Simulation summary

crystal & space group & case & method & theoretical energy band gap [eV] \\
\hline
B$_{6}$PSb$_{5}$ & P31m & +3% [11$\bar{2}$0]/[0001] shear strain & HSE06 & 1.32 \\